DFT results

Task: estimate the r²SCAN, for the best-conducting or the mean polarisation result for Na4Bi3 (I4/mmm, #139).
Answer: energy of the lowest plasmon for the best-conducting or the mean polarisation 4.10 eV

Task: estimate the r²SCAN result for CuAl2Si2As5 (702) (P1, #1) (remark: may be polar).
Answer: surface energy 0.83 J/m2

Task: estimate the r²SCAN result for IrSi4As2 (Cm).
Answer: shear modulus 43 GPa and Young's modulus 116 GPa

Task: estimate the r²SCAN+rVV10 result for GaAsHI (P3m1).
Answer: volume 24.6 Å³/atom

Task: estimate the G0W0@r²SCAN result for Ag3Zn2In (P-3m1, #164).
Answer: lifetime of electrons at 2 eV by G0W0 18.6 fs, inelastic mean free path of electrons at 2 eV by G0W0 23.3 nm, inelastic mean free path of electrons at 5 eV by G0W0 4.7 nm, lifetime of holes at 2 eV by G0W0 15.9 fs and inelastic mean free path of holes at 2 eV by G0W0 17.5 nm

Q: What does r²SCAN give for CoNiBe2 (211) (I4/mmm, #139) (no spin)?
A: The work function is 4.41 eV.

Q: What does r²SCAN+U give for KPb2MgZnV3O12 (Cc, #9)?
A: The bulk modulus is 85 GPa.

Task: estimate the r²SCAN result for ScIr(BO3)2 (R-3, #148).
Answer: bulk modulus 204 GPa